First-principles data

Compound	Space group	Case	Functional	Remark	Result
CaRuO4	I41	-	HSE06	-	theoretical HOMO-LUMO gap 2.045 eV; maximum site-projected spin moment 0.949 μ_B
Rb2KAt3	P-3m1	neutral potassium monovacancy (V_K), 24-atom cell	DD-RSH-CAM	-	theoretical HOMO-LUMO gap 0.000 eV; net spin magnetic moment per cell 1 μ_B; maximum site-projected spin moment 0.160 μ_B
Ca2MgO3	P-3m1	copper-for-magnesium substitution (Cu_Mg), 1 in 4	HSE06	-	theoretical HOMO-LUMO gap 2.680 eV; net spin magnetic moment per cell 1 μ_B; maximum site-projected spin moment 0.759 μ_B
Ga5Al2P4Sb3	Cm	neutral Ga-on-P antisite (site 1 of 4), 42-atom cell	HSE06	doubtful: the moment doesn't fit the electron count, so bands are partly filled on this k-mesh	theoretical HOMO-LUMO gap 0.000 eV; net spin magnetic moment per cell 1 μ_B; maximum site-projected spin moment 0.190 μ_B